Simulation summary

- Fe2Al3Si3 in P21/c: r2SCAN Fe 3d PDOS at EF (states/eV/Fe atom) 0.49, Al 3p PDOS at EF (states/eV/Al atom) 0.089, Si 3p PDOS at EF (states/eV/Si atom) 0.12
- Sc4Nb2Ga3C3 in C2/c: r2SCAN Sc 3d PDOS at EF (states/eV/Sc atom) 0.48, Nb 4d PDOS at EF (states/eV/Nb atom) 0.65, Ga 4s PDOS at EF (states/eV/Ga atom) 0.035, Ga 4p PDOS at EF (states/eV/Ga atom) 0.22, C 2p PDOS at EF (states/eV/C atom) 0.11
- Ag6Zn2Al in C2/c: r2SCAN Ag 4d PDOS at EF (states/eV/Ag atom) 0.040, Zn 3d PDOS at EF (states/eV/Zn atom) 0.004, Al 3p PDOS at EF (states/eV/Al atom) 0.41
- V2CrCo3Ga2 in Pn-3m: r2SCAN V 3d PDOS at EF (states/eV/V atom) 0.49, Cr 3d PDOS at EF (states/eV/Cr atom) 0.38, Co 3d PDOS at EF (states/eV/Co atom) 0.27, Ga 4s PDOS at EF (states/eV/Ga atom) 0.007, Ga 4p PDOS at EF (states/eV/Ga atom) 0.092
- Ni2Pd8Ag in C2/m: r2SCAN Ni 3d PDOS at EF (states/eV/Ni atom) 0.63, Pd 4d PDOS at EF (states/eV/Pd atom) 0.67, Ag 4d PDOS at EF (states/eV/Ag atom) 0.088
- NpBe13 in Fm-3c: r2SCAN Np 6d PDOS at EF (states/eV/Np atom) 0.46, Np 5f PDOS at EF (states/eV/Np atom) 0.37
- SrNiIrSn2 in I-4m2: r2SCAN Sr 4d PDOS at EF (states/eV/Sr atom) 0.36, Ni 3d PDOS at EF (states/eV/Ni atom) 0.72, Ir 5d PDOS at EF (states/eV/Ir atom) 0.68, Sn 5s PDOS at EF (states/eV/Sn atom) 0.041, Sn 5p PDOS at EF (states/eV/Sn atom) 0.33
- Sc2RuIn in P4/mmm: r2SCAN Sc 3d PDOS at EF (states/eV/Sc atom) 0.30, Ru 4d PDOS at EF (states/eV/Ru atom) 0.19, In 5s PDOS at EF (states/eV/In atom) 0.023, In 5p PDOS at EF (states/eV/In atom) 0.30
- BaSr3Pt2 in C2/m: r²SCAN+rVV10 Ba 5d PDOS at EF (states/eV/Ba atom) 0.48, Sr 4d PDOS at EF (states/eV/Sr atom) 0.32, Pt 5d PDOS at EF (states/eV/Pt atom) 0.046
- La2Co2SnGeC in Cm: r2SCAN Ge 4p PDOS at EF (states/eV/Ge atom) 0.32, C 2p PDOS at EF (states/eV/C atom) 0.20
- V5W5Mo2 in C2/m: r2SCAN V 3d PDOS at EF (states/eV/V atom) 0.75, W 5d PDOS at EF (states/eV/W atom) 0.31, Mo 4d PDOS at EF (states/eV/Mo atom) 0.32
- Cr2Se3 in P-1: r2SCAN Cr 3d PDOS at EF (states/eV/Cr atom) 0.15, Se 4p PDOS at EF (states/eV/Se atom) 0.14
- ZrPdCuAl in P-3m1: r2SCAN Zr 4d PDOS at EF (states/eV/Zr atom) 1.03, Pd 4d PDOS at EF (states/eV/Pd atom) 0.17, Cu 3d PDOS at EF (states/eV/Cu atom) 0.13, Al 3p PDOS at EF (states/eV/Al atom) 0.50
- Sr2Au3In2 in Cmcm: r2SCAN Sr 4d PDOS at EF (states/eV/Sr atom) 0.43, Au 5d PDOS at EF (states/eV/Au atom) 0.061, In 5s PDOS at EF (states/eV/In atom) 0.066, In 5p PDOS at EF (states/eV/In atom) 0.50
- LaAuZnGe2 in I-4m2: r2SCAN La 5d PDOS at EF (states/eV/La atom) 0.36, La 4f PDOS at EF (states/eV/La atom) 0.14, Au 5d PDOS at EF (states/eV/Au atom) 0.066, Zn 3d PDOS at EF (states/eV/Zn atom) 0.008, Ge 4s PDOS at EF (states/eV/Ge atom) 0.031, Ge 4p PDOS at EF (states/eV/Ge atom) 0.18
- Mg2Ir5B2As in P4/mbm: r2SCAN Ir 5d PDOS at EF (states/eV/Ir atom) 0.31, B 2p PDOS at EF (states/eV/B atom) 0.090, As 4s PDOS at EF (states/eV/As atom) 0.14, As 4p PDOS at EF (states/eV/As atom) 0.25
- Y2Au4ZnAl3 in P-4m2: r2SCAN Y 4d PDOS at EF (states/eV/Y atom) 0.97, Au 5d PDOS at EF (states/eV/Au atom) 0.096, Zn 3d PDOS at EF (states/eV/Zn atom) 0.011, Al 3p PDOS at EF (states/eV/Al atom) 0.45
- In6Ga5Sn in C2/m: r2SCAN In 5s PDOS at EF (states/eV/In atom) 0.095, In 5p PDOS at EF (states/eV/In atom) 0.27, Ga 4s PDOS at EF (states/eV/Ga atom) 0.085, Ga 4p PDOS at EF (states/eV/Ga atom) 0.34, Sn 5s PDOS at EF (states/eV/Sn atom) 0.068, Sn 5p PDOS at EF (states/eV/Sn atom) 0.49
- CaScB4 in P6/mmm: r2SCAN Ca 3d PDOS at EF (states/eV/Ca atom) 0.18, Sc 3d PDOS at EF (states/eV/Sc atom) 0.32, B 2p PDOS at EF (states/eV/B atom) 0.14
- Sc3Ta3Ru10B4 in Amm2: r2SCAN Sc 3d PDOS at EF (states/eV/Sc atom) 0.46, Ta 5d PDOS at EF (states/eV/Ta atom) 0.42, Ru 4d PDOS at EF (states/eV/Ru atom) 0.68, B 2p PDOS at EF (states/eV/B atom) 0.23
- Y2Co12P7 in P-6: r2SCAN Y 4d PDOS at EF (states/eV/Y atom) 0.31, Co 3d PDOS at EF (states/eV/Co atom) 0.38, P 3p PDOS at EF (states/eV/P atom) 0.18
- MnPt15In4 in P4/mmm: r2SCAN Mn 3d PDOS at EF (states/eV/Mn atom) 0.37, Pt 5d PDOS at EF (states/eV/Pt atom) 0.93, In 5s PDOS at EF (states/eV/In atom) 0.16, In 5p PDOS at EF (states/eV/In atom) 0.099
- Mg2Cu2Al in Immm: r2SCAN Cu 3d PDOS at EF (states/eV/Cu atom) 0.072, Al 3p PDOS at EF (states/eV/Al atom) 0.49
- Sc2IrGa3 in P63/mmc: r2SCAN Sc 3d PDOS at EF (states/eV/Sc atom) 0.31, Ir 5d PDOS at EF (states/eV/Ir atom) 0.041, Ga 4s PDOS at EF (states/eV/Ga atom) 0.007, Ga 4p PDOS at EF (states/eV/Ga atom) 0.046
- Lu5Ga3 in P63/mcm: r2SCAN Lu 5d PDOS at EF (states/eV/Lu atom) 1.16, Lu 4f PDOS at EF (states/eV/Lu atom) 0.005, Ga 4s PDOS at EF (states/eV/Ga atom) 0.021, Ga 4p PDOS at EF (states/eV/Ga atom) 0.84
- La12Fe2In3 in I4/mmm: r2SCAN La 5d PDOS at EF (states/eV/La atom) 0.93, La 4f PDOS at EF (states/eV/La atom) 0.088, Fe 3d PDOS at EF (states/eV/Fe atom) 0.47, In 5s PDOS at EF (states/eV/In atom) 0.015, In 5p PDOS at EF (states/eV/In atom) 0.30
- LaRh4O8 in C2/m: r2SCAN La 5d PDOS at EF (states/eV/La atom) 0.028, La 4f PDOS at EF (states/eV/La atom) 0.015, Rh 4d PDOS at EF (states/eV/Rh atom) 0.30, O 2p PDOS at EF (states/eV/O atom) 0.088
- Ti2FeRh9 in P4/mmm: r2SCAN Ti 3d PDOS at EF (states/eV/Ti atom) 0.51, Fe 3d PDOS at EF (states/eV/Fe atom) 0.44, Rh 4d PDOS at EF (states/eV/Rh atom) 0.67
- HfNiIrIn in F-43m: r2SCAN Hf 5d PDOS at EF (states/eV/Hf atom) 0.24, Ni 3d PDOS at EF (states/eV/Ni atom) 0.45, Ir 5d PDOS at EF (states/eV/Ir atom) 0.31, In 5s PDOS at EF (states/eV/In atom) 0.018, In 5p PDOS at EF (states/eV/In atom) 0.13
- CrRhAl5 in P4/mmm: r2SCAN Cr 3d PDOS at EF (states/eV/Cr atom) 0.72, Rh 4d PDOS at EF (states/eV/Rh atom) 0.35, Al 3p PDOS at EF (states/eV/Al atom) 0.20
- Sr2BiSnS5 in Cmc21: r²SCAN+rVV10 Sr 4d PDOS at EF (states/eV/Sr atom) 0.041, Bi 6s PDOS at EF (states/eV/Bi atom) 0.002, Bi 6p PDOS at EF (states/eV/Bi atom) 0.51, Sn 5s PDOS at EF (states/eV/Sn atom) 0.17, Sn 5p PDOS at EF (states/eV/Sn atom) 0.070, S 3p PDOS at EF (states/eV/S atom) 0.081
- PdAgAu4 in C2/m: r2SCAN Pd 4d PDOS at EF (states/eV/Pd atom) 0.29, Ag 4d PDOS at EF (states/eV/Ag atom) 0.042, Au 5d PDOS at EF (states/eV/Au atom) 0.077